DFT results

trigonal TiBr₂ (P3̄m1, no. 164); r2SCAN+rVV10; max. atomic moment 1.50 Bohr magnetons; μ_0M_s 0.00 T
cubic Ni₃CuN (Pm3̄m, no. 221); r2SCAN; max. atomic moment 0.31 Bohr magnetons; μ_0M_s 0.23 T; magnitude of the spin polarization at the Fermi level 43 %; energy advantage of parallel spin alignment over the best alternative arrangement 9 meV per magnetic atom